DFT results

At the r2SCAN+rVV10 on r2SCAN geometries level, one impact of a neutral 15 eV He atom on bare W(100) slab (incident along the normal, on a line that passes 1.19 Å from W at the top and 1.11 Å from W 1.5 Å below the top, slab at 0 K, at the moment of the greatest force on the projectile) (remark: not checked against measurements; one trajectory, not a mean) shows a potential energy (relative to the slab at rest and the projectile far away) of 9.98 eV. According to r2SCAN+rVV10 on r2SCAN geometries, one impact of a neutral 4 eV Xe atom on bare Pt(111) slab (incident angle 45° (0° = normal), undeflected path 0.97 Å from one Pt and 1.34 Å from a second, both in the topmost layer, sample at 0 K, frame with the highest force on the projectile) (remark: not checked against measurements; one trajectory, not a mean) has a potential energy (relative to the slab at rest and the projectile far away) of 1.23 eV. According to r2SCAN, one impact of a neutral 15 eV Ar atom on Si(100)-(2×1), with one F on each dimer atom (incident along the normal, on a line that passes 1.31 Å from Si 2.5 Å below the top and 0.63 Å from Si 3.9 Å below the top, slab at 0 K, at the moment of the greatest force on the projectile) (remark: not checked against measurements; one trajectory, not a mean) has a potential energy (relative to the slab at rest and the projectile far away) of 7.98 eV. According to r2SCAN+rVV10 on r2SCAN geometries, one impact of a neutral 15 eV Ar atom on fluorinated monoclinic HfO2(-111), with 18.3 F per nm² (incident along the normal, aimed at a point 0.1 Å from the highest atom, which is F, on a line that passes 0.08 Å from F 1.8 Å above the top and 0.69 Å from Hf at the top, slab at 0 K, at the moment of the greatest force on the projectile) (remark: not checked against measurements; one trajectory, not a mean) has a potential energy (relative to the slab at rest and the projectile far away) of 7.98 eV. At the r2SCAN level, one impact of a neutral 25 eV Ar atom on bare Cu(111) (incident along the normal, aimed at a point 0.1 Å from the middle of the widest gap between the top atoms, on a line that passes 1.36 Å from Cu at the top and 1.47 Å from Cu at the top, slab at 0 K, at the moment of the greatest force on the projectile) (remark: not checked against measurements; one trajectory, not a mean) shows a potential energy (relative to the slab at rest and the projectile far away) of 13.14 eV. According to RPBE on r2SCAN geometries, one impact of a neutral 14 eV Ar atom on graphite(0001) (incident at 45° from the normal, on a line that passes 1.90 Å from C at the top and 1.47 Å from C at the top, slab at 0 K, at the moment of the greatest force on the projectile) (remark: not checked against measurements; one trajectory, not a mean) has a potential energy (relative to the slab at rest and the projectile far away) of 5.51 eV. According to r2SCAN+rVV10 on r2SCAN geometries, one impact of a neutral 25 eV Ar atom on rearranged form of amorphous SiO2 with F (incident along the normal, aimed at a point 0.1 Å from the middle of the widest gap between the top atoms, on a line that passes 1.84 Å from F 0.5 Å below the top and 1.56 Å from O 1.2 Å below the top, slab at 0 K, at the moment of the greatest force on the projectile) (remark: not checked against measurements; one trajectory, not a mean; a learned potential made the glass) has a potential energy (relative to the slab at rest and the projectile far away) of 12.40 eV. At the r2SCAN level, one impact of a neutral 50 eV Ar atom on rearranged form of amorphous Si3N4 with NH2 and NH (incident along the normal, on a line that passes 1.12 Å from N 4.2 Å below the top and 0.41 Å from Si 5.2 Å below the top, slab at 0 K, at the moment of the greatest force on the projectile) (remark: not checked against measurements; one trajectory, not a mean; a learned potential made the glass) shows a potential energy (relative to the slab at rest and the projectile far away) of 20.14 eV.